Calculated properties

Calculations on hexagonal Nb3Ta4 (#191) ((0001) plane strained biaxially by -2.4%) with r2SCAN-L yield a V/N of 18.0 Å³/atom.

With PBEsol, we obtain for orthorhombic Ga3K4BC4 (#44) (remark: doubtful: differences from other cells or methods may come from unequal k-meshes, smearings or other settings) a maximum phonon frequency at Γ (simulation cell) of 856.7 cm⁻¹.

Calculations on orthorhombic Zn2CdMgO4 (#65) (applied [010]–[001] shear of +1.5%) with N12 yield an elastic strain energy of 0.292 meV per atom and a shear stress σs of 0.648 GPa.

Calculations on tetragonal ZnZr2Cd2 (#139) with PBEsol yield an intrinsic resistivity at 300 K of 24.0 uOhm cm.

With HSE06+BSE, we obtain for wurtzite BeO (P63mc) (-0.75% uniaxial strain along [0001]) a ground-state direct-exciton binding energy of 0.663 eV, a lowest dipole-allowed exciton energy of 8.894 eV and a n(589 nm) with excitonic effects of 1.791. Measurements on unstrained BeO (bromellite (wurtzite type), P63mc) find a refractive index of 1.719 (at 589 nm). Measurements on unstrained BeO (wurtzite, P63mc) find an exciton binding energy of 175 meV, or 0.175 eV.

With PET-OMAD-S (machine-learned potential), we obtain for TaMoRu3Pt3 (P-6m2) a lowest optical phonon frequency at Γ (imaginary shown as negative) of 101.3 cm⁻¹.

With r2SCAN, we obtain for orthorhombic PtTe5 (#65) (under an applied pressure of 3 GPa) a DOS near EF (about ±0.2 eV) of 0.324 states/eV per atom.

Calculations on Zr2NbTaN4 (Pmm2) with PET-OMat-S (machine-learned potential) yield a V/N of 11.5 Å³/atom.

Calculations on tetragonal Al4NP2As (#115) with PET-OMat-S (machine-learned potential) yield a Hill shear modulus of 49.43 GPa, a Young's modulus (Voigt–Reuss–Hill average) of 125.7 GPa, an elastic stiffness coefficient c11 of 168.9 GPa, an elastic stiffness coefficient c12 of 46.66 GPa, an elastic stiffness coefficient c13 of 69.90 GPa and an elastic stiffness coefficient c33 of 117.3 GPa.

Calculations on monoclinic Ga3InN3Sb (#6) with HSE06 yield a lowest optical phonon frequency at Γ (imaginary shown as negative) of 71.61 cm⁻¹.

Calculations on tetragonal KBTiO4 (#82) with PBEsol yield a formation enthalpy of -2.71 eV per atom.

Calculations on hexagonal Mo2ZrHf3N6 (#187) with r2SCAN yield a formation enthalpy of -1.24 eV per atom.